Computed values

r²SCAN run on amorphous mixed oxide of indium, gallium and zinc in the atomic proportions 2:1:2, Ga atom (bonded to 4 O; 3.60 Å from the defect) at interstitial H (charge +1; as a hydroxyl; nearest metals In at 2.6 Å, Zn at 2.7 Å, In at 2.7 Å, Ga at 2.7 Å and In at 3.0 Å) (remark: such values missed their lab check; a learned potential made the glass) finished: quadrupole coupling C_Q of ⁷¹Ga = 26.0 MHz, field-gradient asymmetry η = 0.15
LAK on r²SCAN geometries run on amorphous In-Ga-Zn oxide (In:Ga:Zn = 1:4:1), Ga atom (bonded to 4 O at 1.82 to 1.89 Å) (the higher in coupling of 2 such), defect-free, quenched sample 6 (remark: such values missed their lab check; a learned potential made the glass) finished: quadrupole coupling C_Q of ⁷¹Ga = -16.8 MHz
HSE06 on r²SCAN geometries run on amorphous mixed oxide of indium, gallium and zinc in the atomic proportions 1:1:2, Ga atom (bonded to 4 O; 2.92 Å from the defect) at interstitial H (charge +1; as a hydroxyl; nearest metals Ga at 2.5 Å, In at 2.6 Å, In at 2.7 Å, Ga at 2.9 Å and Zn at 3.0 Å) (remark: such values missed their lab check; a learned potential made the glass; the sign means little, as η is near 1) finished: quadrupole coupling C_Q of ⁷¹Ga = -11.6 MHz
r²SCAN run on amorphous Ga-Zn oxide (Ga:Zn = 5:1), Ga atom (bonded to 4 O; 3.26 Å from the defect) at interstitial H (charge -1; as a hydroxyl; nearest metals Ga at 2.3 Å, Ga at 2.4 Å, Ga at 2.6 Å, Zn at 2.7 Å and Ga at 3.1 Å) (remark: such values missed their lab check; a learned potential made the glass; metals trap two of the electrons) finished: quadrupole coupling C_Q of ⁷¹Ga = 20.1 MHz, field-gradient asymmetry η = 0.64
HSE06 on r²SCAN geometries run on a-Ga-Zn-O (cation ratio Ga:Zn = 2:1), Ga atom (bonded to 4 O; 3.51 Å from the defect) at an O vacancy holding one H (charge -1; as H on metal; the missing O was bonded to 3 Ga; nearest metals Ga at 1.5 Å, Ga at 2.0 Å, Zn at 2.7 Å, Ga at 2.8 Å and Zn at 3.4 Å) (remark: such values missed their lab check; a learned potential made the glass; metals trap two of the electrons) finished: quadrupole coupling C_Q of ⁷¹Ga = 21.3 MHz
HSE06 on r²SCAN geometries run on a-In-Ga-O (cation ratio In:Ga = 1:5), Ga atom (bonded to 4 O; 2.97 Å from the defect) at interstitial H (charge -1; as H on metal; nearest metals Ga at 1.6 Å, Ga at 2.1 Å, In at 2.9 Å, Ga at 3.0 Å and Ga at 3.0 Å) (remark: such values missed their lab check; a learned potential made the glass; usually not the lowest form at this charge; the sign means little, as η is near 1) finished: quadrupole coupling C_Q of ⁷¹Ga = -11.3 MHz
r²SCAN run on a-In-Ga-O (cation ratio In:Ga = 1:2), Ga atom (bonded to 4 O; 3.38 Å from the defect) at an O vacancy holding one H (charge +1; as H on metal; the missing O was bonded to 1 In and 3 Ga; nearest metals Ga at 1.9 Å, Ga at 1.9 Å, Ga at 2.2 Å, In at 2.3 Å and Ga at 3.4 Å) (remark: such values missed their lab check; a learned potential made the glass) finished: quadrupole coupling C_Q of ⁷¹Ga = 16.3 MHz, field-gradient asymmetry η = 0.60
LAK on r²SCAN geometries run on amorphous mixed oxide of indium, gallium and zinc in the atomic proportions 3:1:2, Ga atom (bonded to 4 O; 3.65 Å from the defect) at an O vacancy holding two H (charge 0; as two H on metals; the missing O was bonded to 1 In and 2 Zn; nearest metals Zn at 2.0 Å, In at 2.0 Å, Zn at 2.3 Å, In at 3.2 Å and Ga at 3.5 Å) (remark: such values missed their lab check; a learned potential made the glass) finished: quadrupole coupling C_Q of ⁷¹Ga = 13.4 MHz
r²SCAN with semicore states run on amorphous mixed oxide of indium, gallium and zinc in the atomic proportions 2:3:1, Ga atom (bonded to 5 O at 1.85 to 2.09 Å), quenched structure 7, no defects (remark: such values missed their lab check; a learned potential made the glass) finished: quadrupole coupling C_Q of ⁷¹Ga = -23.6 MHz
HSE06 on r²SCAN geometries run on a-Ga2O3, Ga atom (bonded to 4 O; 3.68 Å from the defect) at interstitial H (charge -1; as H on metal; nearest metals Ga at 1.6 Å, Ga at 1.8 Å, Ga at 2.8 Å, Ga at 2.8 Å and Ga at 3.0 Å) (remark: such values missed their lab check; a learned potential made the glass; usually not the lowest form at this charge; includes a lasting rearrangement of the glass; the sign means little, as η is near 1) finished: quadrupole coupling C_Q of ⁷¹Ga = 23.6 MHz
LAK on r²SCAN geometries run on a-In-Ga-O (cation ratio In:Ga = 1:1), Ga atom (bonded to 5 O; 3.38 Å from the defect) at interstitial H (charge -1; as H on metal; nearest metals Ga at 1.5 Å, In at 2.3 Å, Ga at 3.2 Å, In at 3.3 Å and Ga at 3.3 Å) (remark: such values missed their lab check; a learned potential made the glass; usually not the lowest form at this charge; the sign means little, as η is near 1) finished: quadrupole coupling C_Q of ⁷¹Ga = -15.0 MHz
r²SCAN run on amorphous mixed oxide of indium, gallium and zinc in the atomic proportions 3:2:1, Ga atom (bonded to 4 O; 3.59 Å from the defect) at an O vacancy (charge +2; the missing O was bonded to 2 In, 1 Ga and 1 Zn; nearest metals In at 2.3 Å, In at 2.3 Å, Ga at 2.3 Å, Zn at 2.4 Å and Ga at 3.6 Å) (remark: such values missed their lab check; a learned potential made the glass; includes a lasting rearrangement of the glass; the sign means little, as η is near 1) finished: quadrupole coupling C_Q of ⁷¹Ga = -16.4 MHz, field-gradient asymmetry η = 0.90
HSE06 on r²SCAN geometries run on a-Ga-Zn-O (cation ratio Ga:Zn = 1:1), Ga atom (bonded to 5 O; 3.64 Å from the defect) at interstitial H (charge -1; as H on metal; nearest metals Zn at 1.6 Å, Zn at 1.8 Å, Ga at 2.8 Å, Zn at 2.9 Å and Zn at 2.9 Å) (remark: such values missed their lab check; a learned potential made the glass; usually not the lowest form at this charge) finished: quadrupole coupling C_Q of ⁷¹Ga = 15.8 MHz
LAK on r²SCAN geometries run on a-In-Ga-O (cation ratio In:Ga = 2:1), Ga atom (bonded to 5 O; 2.47 Å from the defect) at interstitial H (charge +1; as a hydroxyl; nearest metals Ga at 2.2 Å, Ga at 2.5 Å, In at 2.7 Å, In at 2.8 Å and Ga at 2.8 Å) (remark: such values missed their lab check; a learned potential made the glass) finished: quadrupole coupling C_Q of ⁷¹Ga = 20.8 MHz
r²SCAN with semicore states run on a-Ga-Zn-O (cation ratio Ga:Zn = 1:2), Ga atom (bonded to 4 O at 1.86 to 1.92 Å), quenched structure 5, no defects (remark: such values missed their lab check; a learned potential made the glass) finished: quadrupole coupling C_Q of ⁷¹Ga = 25.1 MHz
r²SCAN run on amorphous In-Ga-Zn oxide (In:Ga:Zn = 1:2:1), Ga atom (bonded to 4 O; 2.00 Å from the defect) at an O vacancy (charge +2; the missing O was bonded to 1 In and 2 Ga; nearest metals Ga at 2.0 Å, In at 2.4 Å, Ga at 3.0 Å, Ga at 3.1 Å and Ga at 3.2 Å) (remark: such values missed their lab check; a learned potential made the glass) finished: quadrupole coupling C_Q of ⁷¹Ga = -19.4 MHz, field-gradient asymmetry η = 0.88